PBEsol on rescaled r2SCAN geometries gives N_{i} in iridium dioxide (IrO2) (space group P42/mnm) (kick-out geometry (lowest energy), N in the O site with the ejected O nearby, 1 O neighbours of N, host O moved off lattice positions, N source NH3, by-product H2) (remark: not checked against measurements) an E_sol (no ZPE) of 4.88 eV and a ZPE-corrected solution energy (ZPE from r2SCAN) of 4.51 eV.

optB86b-vdW on r2SCAN geometries gives Cd on C's site in W2C (space group P-31m) (the lowest of the inequivalent sites) (remark: not checked against measurements) a solution energy of Cd relative to bulk Cd and diamond of 6.95 eV.

optB86b-vdW on r2SCAN geometries gives Be_{i} in pentatitanium trisilicide (Ti5Si3) (space group P63/mcm) (remark: not checked against measurements) a solution energy of Be relative to bulk Be of 0.69 eV.

PBEsol on r2SCAN geometries gives interstitial Fe in NbB2 (space group P6/mmm) (remark: not checked against measurements; it pushes an atom of B off its site) a solution energy of Fe relative to bulk Fe of 4.96 eV.

r²SCAN predicts that Pt_{i} in rhodium silicide (RhSi) (space group Pnma) (remark: not checked against measurements; it pushes an atom of Rh off its site) has a solution energy of Pt relative to bulk Pt of 2.69 eV.

PBEsol on rescaled r2SCAN geometries gives interstitial P in NbAl3 (space group I4/mmm) (most stable site, P next to 5 Al and 3 Nb, host Al displaced off the lattice sites, P taken from P2 gas) (remark: not checked against measurements) an E_sol (no ZPE) of 2.72 eV and a ZPE-corrected solution energy (ZPE from r2SCAN) of 2.77 eV.

r2SCAN+rVV10 on rescaled r2SCAN geometries gives the V_N–B complex in zirconium mononitride (ZrN) (space group Fm-3m) (B with 6 Zr neighbors, incl. vacancy formation, μ_B from α-B, μ_N from elemental N) (remark: not checked against measurements) an E_sol (no ZPE) of 2.38 eV.

optB86b-vdW on r2SCAN geometries predicts that interstitial Pd in Ta2AlC (space group P63/mmc) (remark: not checked against measurements) has a solution energy of Pd relative to bulk Pd of 0.31 eV.

r2SCAN+rVV10 gives one CH4 molecule in As2Se3 glass (lowest-energy interstitial site of one cell, centre 3.05 Å from the nearest pristine host atom, shortest contact with the host H···As 2.98 Å) (remark: not checked against measurements; a learned potential made the glass) an E(host + dissolved gas) − E(host) − E(free gas) of -0.19 eV and an E_sol(with ZPE) − E_sol(without ZPE) of 0.05 eV.

r²SCAN gives Cr_{Ni} in Ni2Al3 (space group P-3m1) (Δμi ≤ 0 and vacancy E_f ≥ 0 as the only bounds on the rich limits, no limits from other compounds) (remark: not checked against measurements) a solution energy of Cr under Ni-rich conditions, relative to bulk Cr of 2.34 eV and a solution energy of Cr under Al-rich conditions, relative to bulk Cr of 0.75 eV.

r²SCAN predicts that Ni_{V} in vanadium mononitride (VN) (space group P-6m2) (remark: not checked against measurements) has a dissolution energy of Ni with elemental bulk Ni and V as reference states of 4.14 eV.

PBEsol on rescaled r2SCAN geometries gives the V_Si–Cl complex in tantalum disilicide (TaSi2) (space group P6222) (Cl coordinated by 5 Ta and 7 Si, vacancy formation energy included, Cl from HCl releasing H2, removed Si referenced to elemental Si) (remark: not checked against measurements) an E_sol (no ZPE) of 3.65 eV and a ZPE-corrected solution energy (ZPE from r2SCAN) of 3.65 eV.